DFT results

## RhO2 (P42/mnm), no spin
r2SCAN results
mass density: 7.21 g/cm³
atomization energy per atom: 4.64 eV atom⁻¹
electronic DOS g(EF): 0.594 per eV per atom
measured: RhO2 (P42/mnm): density = 7.2 g/cm³

## Zr3Se2S2 (No. 12)
r2SCAN results
cell volume per atom: 21.0 Å³/atom

## RuHf6Sb2 (No. 189), (10-10) slab
r2SCAN results
surface energy: 1.57 J/m²

## RbB6 (No. 221)
r2SCAN results
bulk modulus B: 138 GPa

## In4RhNiLu3 (No. 174), (12-30) slab, non-spin-polarized
r2SCAN+rVV10 results
surface energy: 1.59 J/m²

## GaAgTe2 (No. 122), temperature: 300
PBEsol results
c-axis lattice thermal conductivity at room temperature (BTE, PBEsol): 2.47 W/m-K
measured: thermal conductivity = 1 W/(m K) (chalcopyrite, 300 K)

## Nd2Pt3Sn5 (Cmc21)
anisotropic Eliashberg theory in r2SCAN results
Tc (anisotropic Eliashberg, r2SCAN): 0.2 K

## Cd2MgSe3 (No. 44)
r2SCAN results
net magnetization: 0.00 Bohr magnetons per atom